Calculated properties

Within LAK on r²SCAN geometries, an O atom (bonded to 3 In and 1 Zn at 2.02 to 2.22 Å) in a-InZnO (In:Zn = 2:1) (defect-free, quenched sample 5) (remark: such values missed their lab check; a learned potential made the glass; the sign means little, as η is near 1) is found to have a C_Q(¹⁷O) of 1.71 MHz.

The O–Ge complex (Oᵢ–Ge_La) in A-lanthanum(III) oxide (in its lowest form at each charge) was studied in DFT (r2SCAN) (remark: the supercell may bias an open shell's anisotropy; not checked against measurements), where its min eig(Pij), elastic dipole tensor, q = +2, EF − E_VBM = 0 (positive for expansion) equals -7.0 eV, its P2 (principal elastic dipole components ordered P1 ≤ P2 ≤ P3, positive = expansive), q = +2, EF = E_VBM equals -0.9 eV and its largest principal value of the elastic dipole tensor in charge state +2 with the Fermi level at the VBM (positive for lattice expansion) equals 12.2 eV.

The Y–N complex (Y_Zr–N_O) in HZO (Pc) (polar orthorhombic phase, Hf and Zr in alternate (001) planes, charge +3, spin 1/2, on the O site with 1 Hf and 2 Zr at a mean 2.11 Å, about C1 symmetry, nucleus: Zr with 7 O at 2.07 to 2.36 Å, 3.2 Å from the atom with the most spin) was studied in DD-PBE0 on HSE06 geometries, where its ⁹¹Zr quadrupole coupling constant CQ equals 34.1 MHz and its spin-up minus spin-down electron count in the atom's Voronoi cell equals 0.008 electrons.

the wet-etch step in which aqueous OH⁻ cleaves SiH₂(OH)-H at the Si-H bond (3 further explicit waters, etchant at 1 mol/L, associative path) was studied in r²SCAN-D4/SMD//B3LYP-D4 (remark: this method missed its lab check), where its reactant-complex free energy at 25 °C, referenced to the free reactants equals -17.8 kJ/mol, its ΔG at 25 °C from the separated reactants to the first transition state (Si–O bond formation with hydrogen transfer) equals 37.6 kJ/mol, its ΔG(INT1, adduct) at 25 °C relative to separated reactants equals 15.2 kJ/mol, its Gibbs free energy of TS2 (Si–H bond cleavage) relative to the separated reactants at 25 °C equals 37.5 kJ/mol, its second-intermediate free energy referenced to the free reactants (bond broken, entering group bonded to the centre, 25 °C) equals 2.5 kJ/mol and its G(TS3, H transfer) − G(isolated reactants) at 25 °C equals -0.8 kJ/mol.

Zn on Si's site in β-Si3N4 (P63/m) (neutral, 2 unpaired electrons, 1e20 defects/cm³, averaged over directions) was studied in r²SCAN + T-matrix and Boltzmann transport (remark: this method missed its lab check; leaves out scattering by the defect's spin or reorientation; may not be converged in the phonon mesh; this method makes the pure crystal's conductivity far too high; the force constants are rough; sensitive to a small gap between the defect's levels), where its LTC at 300 K with a 20 nm boundary MFP equals 15.5 W/mK, its LTC at 300 K with a 100 nm boundary MFP equals 26.0 W/mK and its LTC at 300 K with a 1000 nm boundary MFP equals 40.6 W/mK.

thermal ALD of RhAl on Al/Rh-terminated RhAl(110) from RhCp(CO)2, then AlH(CH3)2 (doses: 10 Pa for 2 s then 100 Pa for 10 s, with 5 s purges) was studied in a mean-field microkinetic model on r²SCAN+rVV10//rev-vdW-DF2 (worse than guessing on published processes) (remark: this model missed its lab check; the model has no sink for the precursor's carbon, so any that stays limits growth; the cycles deposit an excess of the co-reactant's metal, with solid C favoured; the co-reactant alone keeps depositing its own metal), where its net growth per cycle (GPC) of Rh at 300 °C equals 0.051 atoms/nm².

The band of the symmetric Mo-Si stretch of SiH bonded to four Mo (one mode per cell) at the reacting site after the step SiH2Cl* → SiH2* + Cl* (earlier: SiH2Cl2 dissociates at its bond to Cl) on clean Mo(110) (1.1 nm² cell) was studied in r²SCAN+rVV10 (remark: such values missed their lab check in r2SCAN+rVV10; the product may have lower forms), where its band position (harmonic approximation) equals 379 cm⁻¹ and its harmonic wavenumber after deuteration (H → D) equals 371 cm⁻¹.

Within ωB97X-D3(BJ), gaseous Mo(CO)5(NMe3)⁺ (doublet, cation of: pentacarbonyl(trimethylamine)molybdenum) is found to have a maximum C-Mo-N angle of 177 deg.